{"compound": "HfO2", "space_group": "Pca21", "system": "Y on Hf's site next to Y on Hf's site", "method": "hybrid DFT (HSE06)", "remark": "the host may rearrange around Y_Hf–Y_Hf(+2); the host may rearrange around Y_Hf(+1)", "association energy (energy cost of separating the pair) for Y_{Hf}^{+} + Y_{Hf}^{+} ⇌ (Y_{Hf}-Y_{Hf})^{2+} [eV]": 0.34}